According to rev-vdW-DF2, Hf3O [R-3c, rhombohedral] has a density of states N(E) averaged over approximately E_F ± 0.2 eV of 0.298 states/eV per atom.
According to DFT (LDA), AlB2-type yttrium disilicide (remark: without LO-TO splitting) has an ω_max(Γ) of 429 cm-1.